Calculated properties

| Compound | Space group | Theory | Result |
|---|---|---|---|
| MgCrAs | P4/nmm | r²SCAN | net magnetization 0.00 μB per atom |
| Ag3 Ge1 O5 Sc1 | C2/m, monoclinic | r²SCAN | volume per atom 13.1 A^3/atom |